{"compound": "ZnNiGd", "space_group": "P-62m", "system": "155Gd Mössbauer spectroscopy", "method": "r2SCAN", "Gd Mössbauer isomer shift with respect to a source in SmPd3 [mm/s]": 0.18}
{"compound": "Ir3GdB2", "space_group": "P6/mmm", "system": "155Gd Mössbauer spectroscopy", "method": "r2SCAN", "Gd Mössbauer isomer shift with respect to a source in SmPd3 [mm/s]": 0.44, "e²qQ for Gd [mm/s]": 9.08, "principal EFG component V_zz at the Gd site [×10²¹ V/m²]": 20.6, "(V_xx − V_yy)/V_zz at the Gd site": 0.00}
{"compound": "AuGdBaSe3", "space_group": "Cmcm", "system": "155Gd Mössbauer spectroscopy", "method": "r2SCAN+rVV10", "Gd Mössbauer isomer shift with respect to a source in SmPd3 [mm/s]": 0.59, "e²qQ for Gd [mm/s]": 2.32, "principal EFG component V_zz at the Gd site [×10²¹ V/m²]": 5.27, "(V_xx − V_yy)/V_zz at the Gd site": 0.49}
{"compound": "Gd2Si2O7", "space_group": "P21/c", "system": "155Gd Mössbauer spectroscopy", "method": "r2SCAN", "Gd Mössbauer isomer shift with respect to a source in SmPd3 [mm/s]": 0.52, "e²qQ for Gd [mm/s]": 8.93, "principal EFG component V_zz at the Gd site [×10²¹ V/m²]": 20.3, "(V_xx − V_yy)/V_zz at the Gd site": 0.45}
{"compound": "Pu2GdH8", "space_group": "Immm", "system": "155Gd Mössbauer spectroscopy", "method": "r2SCAN", "Gd Mössbauer isomer shift with respect to a source in SmPd3 [mm/s]": 0.52, "e²qQ for Gd [mm/s]": 3.68, "principal EFG component V_zz at the Gd site [×10²¹ V/m²]": 8.36, "(V_xx − V_yy)/V_zz at the Gd site": 0.26}
{"compound": "GdZnIn", "space_group": "P63/mmc", "system": "155Gd Mössbauer spectrum", "method": "r2SCAN", "Gd Mössbauer isomer shift with respect to a source in SmPd3 [mm/s]": 0.51, "e²qQ for Gd [mm/s]": -2.94, "principal EFG component V_zz at the Gd site [×10²¹ V/m²]": -6.68, "(V_xx − V_yy)/V_zz at the Gd site": 0.00}
{"compound": "LiPbGdSe3", "space_group": "C2/m", "system": "155Gd Mössbauer spectrum", "method": "r2SCAN+rVV10", "Gd Mössbauer isomer shift with respect to a source in SmPd3 [mm/s]": 0.51, "e²qQ for Gd [mm/s]": 0.49, "principal EFG component V_zz at the Gd site [×10²¹ V/m²]": 1.11, "(V_xx − V_yy)/V_zz at the Gd site": 0.31}
{"compound": "FrGdS2", "space_group": "R-3m", "system": "155Gd Mössbauer spectrum", "method": "r2SCAN+rVV10", "Gd Mössbauer isomer shift with respect to a source in SmPd3 [mm/s]": 0.52, "e²qQ for Gd [mm/s]": 2.59, "principal EFG component V_zz at the Gd site [×10²¹ V/m²]": 5.89, "(V_xx − V_yy)/V_zz at the Gd site": 0.01}
{"compound": "Zn3GdAs3", "space_group": "P63/mmc", "system": "155Gd Mössbauer spectroscopy", "method": "r2SCAN", "Gd Mössbauer isomer shift with respect to a source in SmPd3 [mm/s]": 0.57, "e²qQ for Gd [mm/s]": 1.86, "principal EFG component V_zz at the Gd site [×10²¹ V/m²]": 4.23, "(V_xx − V_yy)/V_zz at the Gd site": 0.03}
{"compound": "AgGdSe2", "space_group": "I41md", "system": "155Gd Mössbauer spectroscopy", "method": "r2SCAN+rVV10", "Gd Mössbauer isomer shift with respect to a source in SmPd3 [mm/s]": 0.52, "e²qQ for Gd [mm/s]": -0.82, "principal EFG component V_zz at the Gd site [×10²¹ V/m²]": -1.86, "(V_xx − V_yy)/V_zz at the Gd site": 0.68}
{"compound": "GaGd3O", "space_group": "Pm-3m", "system": "155Gd Mössbauer spectroscopy", "method": "r2SCAN", "Gd Mössbauer isomer shift with respect to a source in SmPd3 [mm/s]": 0.44, "e²qQ for Gd [mm/s]": -5.85, "principal EFG component V_zz at the Gd site [×10²¹ V/m²]": -13.3, "(V_xx − V_yy)/V_zz at the Gd site": 0.16}
{"compound": "Ag3GdTe3", "space_group": "R-3", "system": "155Gd Mössbauer spectroscopy", "method": "r2SCAN+rVV10", "Gd Mössbauer isomer shift with respect to a source in SmPd3 [mm/s]": 0.60, "e²qQ for Gd [mm/s]": 1.81, "principal EFG component V_zz at the Gd site [×10²¹ V/m²]": 4.12, "(V_xx − V_yy)/V_zz at the Gd site": 0.00}